{"compound": "Na4SeO5", "space_group": "I4", "method": "GGA-PBEsol", "volume [Å³ per atom]": 12.4}
{"compound": "Fe2Co4Si3Ge", "space_group": "Pmm2", "system": "+2% uniaxial strain along [001], other dimensions held", "method": "PET-OMat-S (machine-learned potential)", "energy relative to the unstrained cell [meV/atom]": 4.172, "uniaxial stress, positive in tension [GPa]": 5.381}
{"compound": "CaV2O4", "space_group": "Cmcm", "method": "GGA-PBEsol", "remark": "not the ground state; doubtful: the cells may be in different spin or electronic states, so their differences needn't come from the stated change", "bulk modulus [GPa]": 215}
{"compound": "WMo2Ru2", "space_group": "I4mm", "method": "GGA-PBEsol", "density of states within about 0.2 eV of the Fermi level [states/eV per atom]": 1.003}
{"compound": "Mg3Zn2S2Te3", "space_group": "Imm2", "method": "PET-MAD-S 1.6 (machine-learned potential)", "bulk modulus [GPa]": 47}
{"compound": "Hf2Si3Ge", "space_group": "Amm2", "method": "AM05", "calculated band gap [eV]": 0.00}
{"compound": "Ni2CuIn2", "space_group": "P-3m1", "system": "-1.5% biaxial strain in the (0001) plane", "method": "PBEsol+DMFT", "largest lasting moment of a d shell in the paramagnet [μB]": 0.063, "largest instantaneous moment of a d shell [μB]": 0.955, "mass enhancement of the quasiparticles": 1.246}
{"compound": "SiSb4Te7", "space_group": "P-3m1", "method": "r2SCAN+rVV10", "volume [Å³ per atom]": 31.4}
{"compound": "BaCo3Ni2", "space_group": "P6/mmm", "method": "GGA-PBEsol", "elastic constant C13 [GPa]": 98.98, "elastic constant C33 [GPa]": 221.0, "elastic constant C44 [GPa]": 48.17, "largest spin moment on one atom [μB]": 1.627, "Poisson's ratio (Hill average)": 0.376, "longitudinal speed of sound in a polycrystal [km/s]": 4.516}
{"compound": "Au4Zn4Ge", "space_group": "I4/mmm", "method": "MACE-MPA-0 (machine-learned potential)", "energy of formation [eV per atom]": -0.06}
{"compound": "BaOsF6", "space_group": "R-3m", "method": "r2SCANh", "net moment [μB per atom]": 0.25}
{"compound": "Pb3ZrTi2O9", "space_group": "Pm", "system": "+2.4% uniaxial strain along [001]", "method": "r2SCAN meta-GGA", "volume [Å³ per atom]": 13.5}